Simulation summary

| crystal | system | theory | remark | Arrhenius activation energy for reaction from the adsorbed state (250 °C) [eV] | log₁₀ of the Arrhenius prefactor for the surface reaction starting from the adsorbed state, in s⁻¹, at 250 °C | log10 of the forward rate constant from the adsorbed state (s⁻¹) at 250 °C | log10 of the backward rate constant (s⁻¹) at 250 °C | log10 γ (γ = reaction probability per collision) at 250 °C |
|---|---|---|---|---|---|---|---|---|
| amorphous HfO2 with 6.7 OH per nm² | reaction O-H* + InMe3 → O-InMe2* + CH4 (InMe3 = trimethylindium) at a full inhibitor layer of (dimethylamino)trimethylsilane (bound by SiMe3(NMe2) + H* → SiC3H9* + C2H7N; 2.5 per nm²), 1.19 nm² cell, gas at 10 Pa | transition-state theory on r2SCAN+rVV10 | not checked against measurements; one patch of a glass that a learned potential made; with estimated vibrations | 0.51 | 13.2 | 8.3 | 2.0 | -5.6 |